tetragonal F2OPu2S in No. 115, P-4m2 atomic arrangement with 100% mixed pairs | HSE06 (remark: doubtful: it includes the strain energy of another functional's geometry) | energy relative to the P-4m2 order with 33% unlike pairs -170.2 meV/atom
tetragonal ordered HgSe0.5Te0.5 in No. 115, P-4m2 atomic arrangement with 67% mixed pairs | LDA (remark: doubtful: it includes the strain energy of another functional's geometry) | energy relative to the P-4m2 order with 33% unlike pairs 2.839 meV/atom